Calculated properties

amorphous In-Ga-Zn oxide (In:Ga:Zn = 2:1:1), 12 O atoms (those within 4 Å of the defect) at an O vacancy holding one H (charge +1; as H on metal; the missing O was bonded to 1 In, 1 Ga and 1 Zn; nearest metals Ga at 1.8 Å, In at 2.3 Å, Zn at 2.6 Å, Ga at 3.3 Å and Zn at 3.5 Å) by r²SCAN (remark: not checked against measurements; a learned potential made the glass; without the cell's charged background, about 0.2 eV higher per unit of positive charge) => initial-state ⟨EB(defect) − EB(no defect)⟩ for the O 1s level of the same atoms 0.16 eV
elementary step Mo(NH2)Br3* → Mo(NH2)Br2* + Br* on β-Mo2N(001) (Mo/N termination) by rev-vdW-DF2 (remark: this method missed its lab check) => transition-state energy relative to the adsorbed reactant 0.40 eV
Si, Ti_i defect by DD-RSH-CAM => nearest-neighbor Ti-Si distance (charge state +2) 2.48 angstrom, nearest-neighbor Ti-Si distance (charge state +1) 2.47 angstrom, nearest-neighbor Ti-Si distance (charge state 0) 2.44 angstrom
reaction Si2* → 2 Si* on Si-terminated NbSi2(10-12) by RPBE//rev-vdW-DF2 (remark: not checked against measurements) => ΔEr (each adsorbed species calculated separately) 0.27 eV
(0001) face of beta-Si3N4 carrying 6.0 NH2 sites and 6.0 NH sites per nm², band of the antisymmetric N-H stretch of hydrogen-bonded NH2 bonded to Hf and Si (one mode per cell) at the reacting site after the step N-H* + Hf(OMe)4 → N-Hf(OMe)3* + MeOH, 1.5 nm² surface cell by r2SCAN+rVV10 (remark: such values missed their lab check in r2SCAN+rVV10; the product may have lower forms) => wave number (harmonic) 3504 cm⁻¹, harmonic band position after H → D exchange 2578 cm⁻¹
C (space group Fd-3m), under uniaxial tension along [221], all other stress components relaxed by GGA-PBEsol => true stress at 13.9% elongation 93.1 GPa, true stress at 15% elongation 93.0 GPa, true stress at 15.6% elongation 90.2 GPa
otherwise H-covered Ge(001)-2×1, strained by −3.0% in its plane, reaction Cl* + H* → HCl(g) (recombinative desorption) at the two atoms of one dimer (Ge-Cl and Ge-H), 2.41 nm² cell by transition-state theory on HSE06-D3(BJ)//r2SCAN+rVV10 (remark: r2SCAN+rVV10 missed its lab check on barriers; the products lie above the transition state) => log10 k (k in s⁻¹) at 300 °C -2.2, log10 k (k in s⁻¹) at 400 °C 0.1, log10 k (k in s⁻¹) at 500 °C 1.8
zinc-blende SiGe (space group F-43m), Ge_i defect, an ordered alloy, charge +1, spin 1/2, about Cs symmetry, nucleus: Si with 4 Ge at 2.40 to 2.41 Å, 4.62 Å from the atom with the most spin by PBEsol on HSE06 geometries (remark: this charge is never the stable one; the isotropic part lacks core polarization) => Fermi-contact hyperfine coupling a for silicon-29 -67.9 MHz, ²⁹Si anisotropic HFCC A_aniso (A∥ = A_iso + 2A_aniso) -2.38 MHz
gas-phase reaction CF3I → CF2I + F by a collision-limit estimate on ωB97M-V//PBE0-D3(BJ) (remark: not checked against measurements) => log10 of an upper bound on the high-pressure rate constant in s⁻¹ at 200 °C -37.2, log10 of an upper bound on the high-pressure rate constant in s⁻¹ at 300 °C -27.5, log10 of an upper bound on the high-pressure rate constant in s⁻¹ at 400 °C -20.7
pristine W(110), ordered monolayer of the phosphonic acid C12H11O3P (R-PO(OH)2 → RPO3H* + ½ H2, R = biphenyl-4-yl) by rev-vdW-DF2 (remark: not checked against measurements; a small difference, which magnifies errors) => grafting energy per additional molecule between grafting densities of 3.54 and 4.04 nm⁻² (negative = favourable) -3.5 eV, grafting energy per additional molecule between grafting densities of 4.04 and 4.72 nm⁻² (negative = favourable) -5.1 eV
zinc blende Al0.83Sc0.17N doped with 16.7% Gd on the cation sites, cell and ions relaxed to zero stress, single Al32Sc8Gd8N48 SQS cell by GGA-PBEsol (remark: not checked against measurements) => a-axis lattice constant 4.604 angstrom
alpha-Al2O3 (space group R-3c), (Si_Al–Ge_Al) defect complex, net charge 0 e by r²SCAN => O Bader charge (mean of 3 atoms, 1.5 Å from defect centre) -1.63 e, O Bader charge (mean of 3 atoms, 2.8 Å from defect centre) -1.60 e, Al Bader charge (mean of 2 atoms, 2.8 Å from defect centre) 2.52 e, O Bader charge (mean of 3 atoms, 2.9 Å from defect centre) -1.67 e, Al Bader charge (mean of 3 atoms, 3.0 Å from defect centre) 2.52 e, O Bader charge (mean of 2 atoms, 4.6 Å from defect centre) -1.67 e